DFT results

beta-Si3N4 in P63/m, C-Mg pair (C(Si)–Mg(Si)), charge -1, spin 1/2, about C1 symmetry, nucleus: Si with 4 N at 1.70 to 1.75 Å, 1.7 Å from the atom with the most spin; r2SCAN on HSE06 geometries (remark: the isotropic part lacks core polarization); isotropic hyperfine interaction with the ²⁹Si nucleus: 26.7 MHz; anisotropic ²⁹Si hyperfine constant b (A∥ = a + 2b): -0.98 MHz
Si2N2O in Cmc21, Co on Si's site, charge 0, spin 5/2, about C1 symmetry, nucleus: Si with 1 O at 1.60 Å and 3 N at 1.72 to 1.73 Å, 3.21 Å from the atom with the most spin; PBEsol on HSE06 geometries (remark: the isotropic part lacks core polarization); isotropic hyperfine interaction with the ²⁹Si nucleus: -5.01 MHz; anisotropic ²⁹Si hyperfine constant b (A∥ = a + 2b): -0.91 MHz
4H-SiC in P63mc, B on C's site next to Be on Si's site, 4H polytype, charge -2, spin 1/2, on the hexagonal site of Si and the quasi-cubic site of C, about Cs symmetry, nucleus: Si with 3 C at 1.89 to 1.91 Å and 1 B at 1.91 Å, 1.91 Å from the atom with the most spin, mean of 2 alike; PBEsol on HSE06 geometries (remark: the isotropic part lacks core polarization); isotropic hyperfine interaction with the ²⁹Si nucleus: 14.8 MHz; anisotropic ²⁹Si hyperfine constant b (A∥ = a + 2b): -1.62 MHz
Si, Se-Sn pair (Se(Si)–Sn(Si)), charge +1, spin 1/2, about C3v symmetry, nucleus: Si with 4 Si at 2.36 Å, 5.81 Å from the atom with the most spin, mean of 6 alike; PBEsol on HSE06 geometries (remark: probably depends on the cell's size; the isotropic part lacks core polarization); isotropic hyperfine interaction with the ²⁹Si nucleus: -16.8 MHz; anisotropic ²⁹Si hyperfine constant b (A∥ = a + 2b): -0.42 MHz
HfSiO4 in I41/amd, Si on Hf's site next to a vacancy of O, charge -1, spin 1/2, about C1 symmetry, nucleus: Si with 3 O at 1.74 to 1.76 Å, part of the defect and with the most spin; PBEsol on HSE06 geometries (remark: the isotropic part lacks core polarization); isotropic hyperfine interaction with the ²⁹Si nucleus: -2270 MHz; anisotropic ²⁹Si hyperfine constant b (A∥ = a + 2b): -43.4 MHz
zinc blende Si0.5Ge0.5 in F-43m, Co atom occupying a Si lattice site (Co(Si)), an ordered alloy, charge -1, spin 1, about Cs symmetry, nucleus: Si with 4 Ge at 2.41 to 2.42 Å, 3.85 Å from the atom with the most spin, mean of 2 alike; HSE06 (remark: the isotropic part lacks core polarization); isotropic hyperfine interaction with the ²⁹Si nucleus: 2.19 MHz; anisotropic ²⁹Si hyperfine constant b (A∥ = a + 2b): 1.57 MHz
α-quartz SiO2 in P3221, Mg on Si's site next to Mg on Si's site, charge -1, spin 1/2, about C1 symmetry, nucleus: Si with 4 O at 1.60 to 1.70 Å, 2.63 Å from the atom with the most spin; r2SCAN on HSE06 geometries (remark: the isotropic part lacks core polarization); isotropic hyperfine interaction with the ²⁹Si nucleus: 11.9 MHz; anisotropic ²⁹Si hyperfine constant b (A∥ = a + 2b): -0.64 MHz